Simulation summary

reaction Co(tmeda)Cl2* → CoCl2* + tmeda* on Co/Si-terminated CoSi2(110), tmeda: tetramethylethylenediamine / harmonic transition-state theory on RPBE//rev-vdW-DF2 (remark: the path may rise further; only an estimate, as no saddle converged) / log10(k_f/s⁻¹) at 200 °C: 10.7 / log10(k_f/s⁻¹) at 300 °C: 11.3 / log10(k_f/s⁻¹) at 400 °C: 11.7 / log10 of the reverse rate constant in s⁻¹ at 300 °C, per site at unit coverages: 5.7 / log10 of the reaction probability per gas-surface collision at 300 °C: -8.9
the reaction Mo(C6H6)2* → Mo(C6H6)* + C6H6* on Si-terminated tetragonal MoSi2(112) precovered with 3.6 N(CH3)2 per nm², 1.65 nm² cell / harmonic transition-state theory on optB88-vdW//rev-vdW-DF2 (remark: the same calculation in rev-vdW-DF2 missed its lab check on clean surfaces' barriers; the barrier may be too high, as the path starts above the reactants' lowest state; only an estimate, as no saddle converged; may be too fast, as any rise to the separated fragments isn't counted) / log10(k_f/s⁻¹) at 200 °C: -10.4 / log10(k_f/s⁻¹) at 300 °C: -6.3 / log10(k_f/s⁻¹) at 400 °C: -3.5 / log10 of the reactive sticking probability at 300 °C, assuming no blocking by the layer: -15.1
the reaction Ir(cod)(Cp)* + O* → Ir(cyclo[CCH2CH2CHCHCH2CH2CH])(Cp)* + OH* on Ir(111) precovered with 7.4 O per nm², 1.61 nm² cell, cod: 1,5-cyclooctadiene / harmonic transition-state theory on RPBE//rev-vdW-DF2 (remark: the barrier may be too high, as the path starts above the reactants' lowest state; may be too fast, as any rise to the separated fragments isn't counted) / log10 of the forward rate constant in s⁻¹ at 200 °C, per site at unit coverages: 3.0 / log10 of the forward rate constant in s⁻¹ at 300 °C, per site at unit coverages: 4.9 / log10 of the forward rate constant in s⁻¹ at 400 °C, per site at unit coverages: 6.3
Rh(cod)* ⟶ Rh* + cod* over rhodium(100), cod: 1,5-cyclooctadiene / harmonic transition-state theory on optB88-vdW//rev-vdW-DF2 (remark: the same calculation in rev-vdW-DF2 missed its lab check on barriers; the path may rise further; only an estimate, as no saddle converged) / log10(k_f/s⁻¹) at 200 °C: -2.2 / log10(k_f/s⁻¹) at 300 °C: 0.4 / log10(k_f/s⁻¹) at 400 °C: 2.2 / log10 of the reverse rate constant in s⁻¹ at 300 °C, per site at unit coverages: 3.7
reaction Ni(tmeda)Cl2* → Ni(CH3N(CH3)CH2CHN(CH3)CH3)Cl2* + H* on Al-terminated NiAl(100), tmeda: tetramethylethylenediamine / harmonic transition-state theory on r2SCAN+rVV10//rev-vdW-DF2 (remark: the same calculation in rev-vdW-DF2 missed its lab check on barriers; may be bound too weakly, as this method favours another spin; the barrier may be far too high, as the path may not begin at the reactant's lowest pose; it probably has a faster way to split) / log10(k_f/s⁻¹) at 200 °C: -1.1 / log10(k_f/s⁻¹) at 300 °C: 1.7 / log10(k_f/s⁻¹) at 400 °C: 3.7 / log10 of the reverse rate constant in s⁻¹ at 300 °C, per site at unit coverages: -2.6 / log10 of the reaction probability per gas-surface collision at 300 °C: 0.0
reaction [CH3][N]1[SiH]2[N]([CH3])[C]12[CH3]* → cyclo[C(CH3)(NCH3)N(CH3)SiH]* on Ni/Si-terminated NiSi(010) (axes b < a < c) / harmonic transition-state theory on RPBE//rev-vdW-DF2 (remark: a pose with a barely broken bond is lower; it probably has a faster way to split; further bonds break past the saddle) / log10(k_f/s⁻¹) at 200 °C: 9.4 / log10(k_f/s⁻¹) at 300 °C: 10.1 / log10(k_f/s⁻¹) at 400 °C: 10.7
CH₂CHNCH₂* → CH₂NCHCH* + H* on the Al-terminated Ni₂Al₃(101̄1) surface / harmonic transition-state theory on r2SCAN+rVV10//rev-vdW-DF2 (remark: the same calculation in rev-vdW-DF2 missed its lab check on barriers) / log10(k_f/s⁻¹) at 200 °C: -0.8 / log10(k_f/s⁻¹) at 300 °C: 1.6 / log10(k_f/s⁻¹) at 400 °C: 3.3 / log10 of the reverse rate constant in s⁻¹ at 300 °C, per site at unit coverages: 3.1 / log10 of the reaction probability per gas-surface collision at 300 °C: 0.0
loss of CH₃ from adsorbed Al(CH₃)₃, giving Al(CH₃)₂* and CH₃*, on Al-terminated Al₃Ta(110) already carrying 3.6 N(CH₃)₂ per nm², supercell area of 1.4 nm² / harmonic transition-state theory on RPBE//rev-vdW-DF2 (remark: it may split as it lands; the saddle has no imaginary mode on a rigid slab; the layer rearranges into a higher form than its reference, and a lower one may exist; the barrier may be too low, as DFT didn't follow the whole path; the saddle is mainly another motion than the bond's breaking; the reactant is unbound in this method, so this means little) / log10(k_f/s⁻¹) at 200 °C: -6.5 / log10(k_f/s⁻¹) at 300 °C: -3.7 / log10(k_f/s⁻¹) at 400 °C: -1.7